First-principles data

Calculations on PF₃⁻ formation from gaseous Ni(PF₃)₂ by electron-induced ion-pair dissociation, leaving Ni(PF₃)⁺ with PBE0-D3(BJ)//ωB97X-D3(BJ) (remark: not checked against measurements; the double hybrid and the other functionals disagree) yield a 0 K thermochemical limit for the reaction of 8.95 eV.

Calculations on the gas-phase ion-pair formation e⁻ + Sn(allyl)Me3 → SnMe3⁺ + allyl⁻ + e⁻ with B2GP-PLYP-D3(BJ)//ωB97X-D3(BJ) (remark: not checked against measurements) yield a 0 K thermochemical limit for the reaction of 8.19 eV.

Calculations on dissociative ionization of gas-phase CF₂Br₂ by electron impact to give CF₂Br⁺ + Br + 2e⁻ with ωB97M-V//ωB97X-D3(BJ) yield a 0 K thermochemical limit for the reaction of 10.97 eV.

Calculations on the gas-phase dissociative ionization e⁻ + BH2(vinyl) → BH2⁺ + C2H3 + 2 e⁻ with r2SCAN-D4//ωB97X-D3(BJ) (remark: not checked against measurements) yield a 0 K thermochemical limit for the reaction of 13.24 eV.

Calculations on the gas-phase reaction e + WCl₂Br → WClBr + Cl⁺ + 2e with CCSD(T)//ωB97X-D3(BJ) (remark: not checked against measurements; a ground state's spin is unsure) yield a 0 K thermochemical limit for the reaction of 17.27 eV.

With ωB97M-V//ωB97X-D3(BJ), we obtain for electron-impact ion-pair formation from gas-phase MoH₂Cl₃ giving rearranged MoH₂Cl₂⁺ and Cl⁻ (remark: not checked against measurements; a ground state's spin is unsure) a 0 K thermochemical limit for the reaction of 8.35 eV.

Calculations on the gas-phase DEA pathway of SiCl₂(NH₂) with SiCl₂⁻ as the ionic fragment and NH₂ as the neutral fragment with B2GP-PLYP-D3(BJ)//ωB97X-D3(BJ) (remark: not checked against measurements) yield a 0 K thermochemical limit for the reaction of 1.60 eV.

With PBE0-D3(BJ)//ωB97X-D3(BJ), we obtain for the gas-phase ion-pair formation e⁻ + SiCl3I → SiCl2I⁺ + Cl⁻ + e⁻ (remark: not checked against measurements) a 0 K thermochemical limit for the reaction of 8.59 eV.